At the DFT (r2SCAN) level, MnRhAl2 (I4/mmm, #139) shows a magnetization M of 0.00 μB/atom.